{"compound": "monoclinic Co24TaSe50 (001)", "space_group": "C2/m", "system": "NM calculation", "method": "r2SCAN+rVV10", "surface energy [J/m^2]": 0.69}
{"compound": "hexagonal Mg2RhGa", "space_group": "P63/mmc", "method": "r2SCAN+rVV10", "B_0 [GPa]": 91}
{"compound": "Be4Si3C5", "space_group": "I-4m2", "method": "r2SCAN", "volume [A^3/atom]": 8.6}
{"compound": "monoclinic uranyl sulphate (011)", "space_group": "P21/c", "method": "r2SCAN+rVV10", "surface energy [J/m^2]": 0.51}
{"compound": "ScRu3Be2Al6", "space_group": "P6/mmm", "system": "(10-11) surface", "method": "PBEsol", "WF [eV]": 3.95}
{"compound": "orthorhombic BSCl (410)", "space_group": "Pnma", "method": "r2SCAN+rVV10", "surface energy [J/m^2]": 0.21}
{"compound": "tetragonal MgSc2Nb4S3", "space_group": "I4/mmm", "method": "r2SCAN+rVV10", "net magnetic moment μ [Bohr magnetons per atom]": 0.00}
{"compound": "trigonal Sc2Al4O9", "space_group": "P-3c1", "method": "HSE06", "calculated E_gap [eV]": 6.50}
{"compound": "orthorhombic TiRu4Ga5", "space_group": "Cmmm", "method": "r2SCAN", "crystallographic density D_x [g/cm³]": 9.55, "energy relative to competing phases [meV per atom]": 31, "E_coh per atom [eV per atom]": 4.91, "DOS at the Fermi level [per eV per atom]": 0.37}
{"compound": "orthorhombic Cs2Cd3S4", "space_group": "Ibam", "system": "neutral missing Cd atom, Cd-rich growth conditions", "method": "r2SCAN", "defect formation enthalpy ΔH_f [eV]": 3.12}
{"compound": "tetragonal Ag8Cu8Al15ReS32", "space_group": "P-4", "method": "r2SCANh", "calculated E_gap [eV]": 1.23}
{"compound": "orthorhombic NaBaH3", "space_group": "Pnma", "method": "r2SCAN", "shear modulus G [GPa]": 14, "elastic modulus (E) [GPa]": 33}
{"compound": "Ca2AgCd3As4", "space_group": "P-3m1", "method": "r2SCAN", "net magnetic moment μ [Bohr magnetons per atom]": 0.00}
{"compound": "Hf4Sb2Te3S8", "space_group": "P3", "method": "r2SCAN+rVV10", "formation energy from the elements [eV per atom]": -1.25}
{"compound": "orthorhombic MnSc2O4", "space_group": "Cmcm", "method": "r2SCAN+U", "volume [A^3/atom]": 11.2}
{"compound": "Mg31PoTe24S8", "space_group": "Cm", "method": "HSEsol", "net magnetic moment μ [Bohr magnetons per atom]": 0.00}